First-principles data

[optB88-vdW//rev-vdW-DF2] the reaction Si2H6* → 2 SiH3* on Rh(111) precovered with 11.9 F per nm², 1.01 nm² cell (remark: not checked against measurements; an adsorbed state may be short-lived; it may split as it lands): reaction energy at infinite separation of the adsorbed species = -0.11 eV